With r²SCAN on r²SCAN+rVV10 geometries, we obtain for the reaction Si-O + HF → Si-F + H-O of one molecule with one Si-O bond in amorphous Zn2SiO4 (lowest found in a search over such bonds) (remark: the same calculation in r2SCAN+rVV10 missed its lab check on reaction energies; a learned potential made the glass; the search is unsure in glasses with a metal) a reaction energy relative to the gas-phase molecule and the pristine glass (negative = exothermic) of -0.95 eV. With r²SCAN+rVV10//rev-vdW-DF2, we obtain for the formation of Al(CH3CH(CH2)CH3)Br* and Br* from Al(CH3CH(CH2)CH3)Br2* on the Al-terminated (110) facet of γ-phase TiAl (remark: this method puts whole depositions too far uphill; the slab's lower magnetic state isn't used) a reaction energy for separately adsorbed reactants and products of 0.14 eV.